First-principles data

When monoclinic Ca3Ga2Ge4(0 1 0) (C2/m, #12) (4.1 Å thick film) is calculated with DFT (r2SCAN), the E_vac − E_CBM is 3.57 eV.
When beta-BiFeO3(1 0 0) (11.1 Å thick film) is calculated with hybrid DFT (HSE06) (remark: not the ground state), the E_vac − E_CBM is 3.96 eV.
When the (001) surface of TlZnCl3 (C2/m) (9.7 Å film) is calculated with HSE12, the E_vac − E_CBM is 2.41 eV.
When a sheet of GaSF is calculated with AM05 (remark: doubtful), the E_vac − E_CBM is 3.18 eV.
We ran HISS on a 2D slab of orthorhombic SiP2 (Pnma, #62) (2L) and found that its E_vac − E_CBM is 3.94 eV.
When a neutral Co vacancy in a sheet of CoFCl (36-atom cell) is calculated with HISS (remark: doubtful), the E_vac − E_CBM is 7.89 eV.
When tetragonal NiTaO4(1 1 0) (I41md, #109) (7.0 Å thick film) is calculated with r2SCAN+rVV10, the E_vac − E_CBM is 7.19 eV.
When a film, in (100) orientation, of Ba2OHI (approximately 12 Å thick, indexed in the ordered unit cell, with Pb on the outermost Ba sites) is calculated with DFT-PBEsol, the E_vac − E_CBM is 2.41 eV.
We ran r2SCAN+rVV10 on a 2D slab of orthorhombic CdSn7O8 (Pmm2, #25) (1 ML) (remark: doubtful) and found that its E_vac − E_CBM is 3.87 eV.
When rhombohedral CsClF6(11-20) (R-3, #148) (11.8 Å thick film) is calculated with HSEsol, the E_vac − E_CBM is 4.31 eV.
When the (100) surface of BaIn2Te4 (I422) (16.9 Å film) is calculated with HISS, the E_vac − E_CBM is 4.04 eV.
When a sheet of ZrS2 (R-3m) (1 layer) is calculated with DFT (LDA), the E_vac − E_CBM is 5.59 eV.
When orthorhombic Ba4AsBr5(1 0 0) (Immm, #71) (4.9 Å thick film) is calculated with DFT-PBEsol, the E_vac − E_CBM is 2.00 eV.
We ran HISS on monoclinic Lu2O3(1 0 0) (C2/m, #12) (4.5 Å thick film) and found that its E_vac − E_CBM is 1.88 eV. Measurements on Lu2O3 (Ia-3) find an electron affinity of 2 eV.
We ran LDA+U on rhombohedral SrPuO4(11-20) (R-3m, #166) (7.8 Å thick film) and found that its E_vac − E_CBM is 4.67 eV.
When the (110) surface of LiCl (F-43m) (11.5 Å film) is calculated with DFT (LDA), the E_vac − E_CBM is 1.94 eV.
When tetragonal Pb2CdSnTe4(1 1 0) (P4mm, #99) (9.5 Å thick film) is calculated with DFT-PBEsol, the E_vac − E_CBM is 4.01 eV.
When orthorhombic Ba2CdAsBi(1 1 0) (Cmc21, #36) (13.7 Å thick film) is calculated with DFT-PBEsol, the E_vac − E_CBM is 2.22 eV.
When tetragonal CuCd2InS4(1 0 0) (I-42m, #121) (8.5 Å thick film) is calculated with DFT (r2SCAN), the E_vac − E_CBM is 3.92 eV.
We ran DFT (r2SCAN) on a 2D slab of Sn2GeS3 and found that its E_vac − E_CBM is 3.18 eV.
We ran HISS on monoclinic TlNbOF4(1 0 0) (C2, #5) (9.3 Å thick film) and found that its E_vac − E_CBM is 3.58 eV.
We ran HSEsol on the (010) surface of La2ScTiO6 (P21/c) (11.3 Å film) (remark: doubtful: this k-mesh is coarse for a metal) and found that its E_vac − E_CBM is 1.70 eV.
When a 2D slab of YBiO2I2 is calculated with DFT (LDA) (remark: doubtful), the E_vac − E_CBM is 4.68 eV.
We ran r2SCAN+SOC on hexagonal SrCuAs(11-20) (P63/mmc, #194) (4.2 Å thick film) and found that its E_vac − E_CBM is 2.46 eV.